Simulation summary

α-cristobalite SiO$_2$(101) slab bearing 4.9 NH$_2$ per square nanometer of surface, band of the rock of CH3 bonded to C (mixed with the C-C stretch of CH3 bonded to C; the 3rd highest in wavenumber of 4 such; 2 modes per cell) at the reacting site after the step N-H* + Hf(NEtMe)4 → N-Hf(NEtMe)3* + HNEtMe, 1.6 nm² per periodic cell by r2SCAN+rVV10 (remark: not checked against measurements; one of several forms of this termination; the product may have lower forms) => infrared intensity (per cell, field normal to the surface) 10 km/mol
clean Si(111)-2×2 with adatoms, band of the wag of SiH2 bonded to two Si (one mode per cell) at the reacting site after the step Si2H6(g) → Si2H5* + H* (at an adatom and the nearest rest atom (bare Si and bare Si)), 1.5 nm² cell by PBEsol (remark: not checked against measurements; the product may have lower forms; rough, from few k-points) => infrared intensity (per cell, summed over both in-plane directions) 99 km/mol